Computed values

* trigonal strontium magnesium copper silicide SrMgCu2Si2 (space group P-3m1), neutral H in an interstitial position, supercell size: 24 atoms: HSE density of states within about 0.4 eV of the Fermi level 0.302 states/eV per atom
* trigonal intermetallic Y3Ir2AgIn3 (space group P31m), Zn dopant on an Ir site, 1 of 6 replaced: mTASK density of states within about 0.4 eV of the Fermi level 0.486 states/eV per atom
* Y4As3Te (space group Pmmm): r2SCAN+rVV10 density of states within about 0.4 eV of the Fermi level 0.234 states/eV per atom
* tetragonal intermetallic Ba2Pt3PdZn4 (space group P-4m2): rMS-RPBEl density of states within about 0.4 eV of the Fermi level 0.334 states/eV per atom
* tetragonal intermetallic Nb2MnPd (space group P4/mmm), Cu dopant on a Pd site, 1 of 8 replaced: r²SCAN density of states within about 0.4 eV of the Fermi level 0.732 states/eV per atom
* tetragonal Sc4CSb2 (space group I4/mmm): r2SCAN+SOC density of states within about 0.4 eV of the Fermi level 0.735 states/eV per atom
* monoclinic intermetallic Hf3ZrIr4Ni4 (space group Cm): AM05 density of states within about 0.4 eV of the Fermi level 0.743 states/eV per atom
* tetragonal Ti2NbCN2 (space group I4mm): GGA-PBEsol density of states within about 0.4 eV of the Fermi level 0.345 states/eV per atom